First-principles data

At the r²SCAN level, HfZr₂Pt₂NiAl₃ [Cm, #8] shows a crystallographic density Dx of 9.683 g cm⁻³, an average nearest-neighbor distance ⟨dNN⟩ of 2.614 angstrom, a lattice constant a of 14.09 angstrom, a b-axis length of 7.075 angstrom, a c-axis lattice parameter of 7.083 angstrom and an angle between the a and c axes of the conventional cell of 120.1 degrees.

At the rSCAN level, C3Si [Pmma] (+4.5% biaxial strain in the (001) plane) shows a cell volume per atom of 9 Å³/atom.